Computed values

DFT (r2SCAN) run on B2 ScIr finished: absorption cross section per unit volume of a small sphere in water from 400 to 700 nm = 24 μm²/μm³, absorption cross section per unit volume of a small sphere in water from 700 to 1350 nm = 3.5 μm²/μm³
DFT (r2SCAN) run on monoclinic Pd₈Si₂Bi (C2/m) finished: absorption cross section per unit volume of a small sphere in water from 400 to 700 nm = 19 μm²/μm³, absorption cross section per unit volume of a small sphere in water from 700 to 1350 nm = 5.7 μm²/μm³
DFT (r2SCAN) run on tetragonal Sr₂MgAg₄Al₃ (P-4m2) finished: absorption cross section per unit volume of a small sphere in water from 400 to 700 nm = 33 μm²/μm³, absorption cross section per unit volume of a small sphere in water from 700 to 1350 nm = 4.0 μm²/μm³
DFT (r2SCAN) run on tetragonal Hf₂TiZn₃ (P4/mmm) finished: absorption cross section per unit volume of a small sphere in water from 400 to 700 nm = 14 μm²/μm³, absorption cross section per unit volume of a small sphere in water from 700 to 1350 nm = 3.9 μm²/μm³
DFT (r2SCAN) run on orthorhombic Sc₈Ru₂Au (Imm2) finished: absorption cross section per unit volume of a small sphere in water from 400 to 700 nm = 13 μm²/μm³, absorption cross section per unit volume of a small sphere in water from 700 to 1350 nm = 4.1 μm²/μm³
DFT (r2SCAN) run on trigonal HfTa₃C₂ (P-3m1) finished: absorption cross section per unit volume of a small sphere in water from 400 to 700 nm = 13 μm²/μm³, absorption cross section per unit volume of a small sphere in water from 700 to 1350 nm = 5.5 μm²/μm³
DFT (r2SCAN) run on tetragonal LaZn₂Al₂ (P4/nmm) finished: absorption cross section per unit volume of a small sphere in water from 400 to 700 nm = 12 μm²/μm³, absorption cross section per unit volume of a small sphere in water from 700 to 1350 nm = 5.0 μm²/μm³
DFT (r2SCAN) run on LaAg2GeSi (I4mm) finished: absorption cross section per unit volume of a small sphere in water from 400 to 700 nm = 14 μm²/μm³, absorption cross section per unit volume of a small sphere in water from 700 to 1350 nm = 7.6 μm²/μm³
r2SCAN+rVV10 run on AuSn4Se2S (P2/m) finished: absorption cross section per unit volume of a small sphere in water from 400 to 700 nm = 13 μm²/μm³, absorption cross section per unit volume of a small sphere in water from 700 to 1350 nm = 4.5 μm²/μm³
DFT (r2SCAN) run on hexagonal Ga₂Sn (P6₃/mmc) finished: absorption cross section per unit volume of a small sphere in water from 400 to 700 nm = 1.9 μm²/μm³, absorption cross section per unit volume of a small sphere in water from 700 to 1350 nm = 0.58 μm²/μm³
DFT (r2SCAN) run on hexagonal HfPt₂Zn₃ (P6/mmm) finished: absorption cross section per unit volume of a small sphere in water from 400 to 700 nm = 19 μm²/μm³, absorption cross section per unit volume of a small sphere in water from 700 to 1350 nm = 3.5 μm²/μm³
DFT (r2SCAN) run on orthorhombic Sc₂NiAs (Amm2) finished: absorption cross section per unit volume of a small sphere in water from 400 to 700 nm = 16 μm²/μm³, absorption cross section per unit volume of a small sphere in water from 700 to 1350 nm = 5.8 μm²/μm³
DFT (r2SCAN) run on hexagonal Zr₂RuAl₃ (P6₃/mmc) finished: absorption cross section per unit volume of a small sphere in water from 400 to 700 nm = 14 μm²/μm³, absorption cross section per unit volume of a small sphere in water from 700 to 1350 nm = 4.1 μm²/μm³
r2SCAN+rVV10 run on NaAg2Cl4 (Imma) finished: absorption cross section per unit volume of a small sphere in water from 400 to 700 nm = 6.5 μm²/μm³, absorption cross section per unit volume of a small sphere in water from 700 to 1350 nm = 23 μm²/μm³
DFT (r2SCAN) run on cubic LaPdAg₄ (F-43m) finished: absorption cross section per unit volume of a small sphere in water from 400 to 700 nm = 26 μm²/μm³, absorption cross section per unit volume of a small sphere in water from 700 to 1350 nm = 6.1 μm²/μm³
DFT (r2SCAN) run on orthorhombic BaMgIn₂Sn (Imm2) finished: absorption cross section per unit volume of a small sphere in water from 400 to 700 nm = 13 μm²/μm³, absorption cross section per unit volume of a small sphere in water from 700 to 1350 nm = 5.1 μm²/μm³
DFT (r2SCAN) run on orthorhombic ZnGaAl₁₄ (Amm2) finished: absorption cross section per unit volume of a small sphere in water from 400 to 700 nm = 2.1 μm²/μm³, absorption cross section per unit volume of a small sphere in water from 700 to 1350 nm = 0.68 μm²/μm³
DFT (r2SCAN) run on orthorhombic HfCoB₃ (Cmcm) finished: absorption cross section per unit volume of a small sphere in water from 400 to 700 nm = 13 μm²/μm³, absorption cross section per unit volume of a small sphere in water from 700 to 1350 nm = 3.2 μm²/μm³
DFT (r2SCAN) run on tetragonal Ti₄Sn₂N (I4/mmm) finished: absorption cross section per unit volume of a small sphere in water from 400 to 700 nm = 14 μm²/μm³, absorption cross section per unit volume of a small sphere in water from 700 to 1350 nm = 6.0 μm²/μm³
DFT (r2SCAN) run on monoclinic Mg₂ScNb₃N₆ (C2/m) finished: absorption cross section per unit volume of a small sphere in water from 400 to 700 nm = 22 μm²/μm³, absorption cross section per unit volume of a small sphere in water from 700 to 1350 nm = 8.6 μm²/μm³
DFT (r2SCAN) run on tetragonal TaCu₂Zn (P4/mmm) finished: absorption cross section per unit volume of a small sphere in water from 400 to 700 nm = 21 μm²/μm³, absorption cross section per unit volume of a small sphere in water from 700 to 1350 nm = 4.2 μm²/μm³
DFT (r2SCAN) run on hexagonal Ca₃CuAl₃Si₂ (P-62m) finished: absorption cross section per unit volume of a small sphere in water from 400 to 700 nm = 14 μm²/μm³, absorption cross section per unit volume of a small sphere in water from 700 to 1350 nm = 3.6 μm²/μm³
DFT (r2SCAN) run on orthorhombic Zr₂AuC (Cmcm) finished: absorption cross section per unit volume of a small sphere in water from 400 to 700 nm = 15 μm²/μm³, absorption cross section per unit volume of a small sphere in water from 700 to 1350 nm = 6.6 μm²/μm³
DFT (r2SCAN) run on ZrFePt2 (P4/mmm) finished: absorption cross section per unit volume of a small sphere in water from 400 to 700 nm = 9.4 μm²/μm³, absorption cross section per unit volume of a small sphere in water from 700 to 1350 nm = 3.4 μm²/μm³